When Y₂C₃ (I4̄3d, cubic) is calculated with r2SCAN meta-GGA, the mean atomic volume is 14.0 A^3/atom.